DFT results

reactant complex of the gas-phase ligand exchange Rh(cod)Cp + AlH3 → RhH(cod) + AlH2Cp, singlet; cod: 1,5-cyclooctadiene
functional: r2SCAN-D4//ωB97X-D3(BJ)
remark: not checked against measurements
enthalpy change from the free reactants at 298 K: -52.4 kJ/mol

gaseous SiCl3(OiPr)⁻, doublet, anion of: trichloro(isopropoxy)silane
functional: ωB97X-D3(BJ)
largest Cl–Si–O bond angle: 104 °